DFT results

formula, space group, system, theory, remark, result
Cu17In2, R-3m, "Ge substituting for In, 1 in 4", GGA-PBEsol, -, lattice constant a 8.240 Å; lattice constant c 12.33 Å; mean distance from the doped site to its 19 nearest neighbours 3.035 Å; change in volume per atom -0.511 %
Y2SnC, P63/mmc, -, r2SCAN+SOC, -, volume 22.5 Å³/atom
Fe-Co-Pt-Ni compound Fe₃Co₂Pt₇Ni₂, No. 123, -, EAM (force field), -, bulk modulus 219 GPa
Ca2PN3, Cmce, "(001) surface, 11.2 Å film", GGA-PBEsol, -, calculated band gap 2.65 eV
Ta-Co compound TaCo₅, No. 65, "(100) surface, 3.6 Å film", r2SCAN+rVV10, doubtful, spin polarisation near the Fermi level -26.94 %
Gd-Ag compound GdAg₂, No. 139, "lanthanum substituting for gadolinium, 1 in 9", GGA-PBEsol, -, lattice constant a 3.702 Å; lattice constant c 9.293 Å; mean distance from the doped site to its 10 nearest neighbours 3.105 Å; change in volume per atom 1.189 %
hafnium indium gallium carbide Hf₈InGa₃C₄, No. 44, -, r²SCAN, -, volume 16.5 Å³/atom
Pt, Fm-3m, -, HSE, -, density of states within about 0.4 eV of the Fermi level 1.230 states/eV per atom
Mg₂Zn₂Se₃Te, No. 8, "(010) surface, 10.4 Å film", GGA-PBEsol, -, ionization energy 5.77 eV
V-Pt-Ag compound V₂Pt₉Ag, No. 123, "nickel substituting for platinum (site 1 of 4), 1 in 18", r²SCAN, -, substitution energy 0.35 eV
Hf₂CN, No. 129, "(100) surface, 8.0 Å film", GGA-PBEsol, -, work function 3.27 eV
GeSi₂, No. 11, "(100) surface, 11.0 Å film, hydrogen-capped", HISS, -, electron affinity 3.35 eV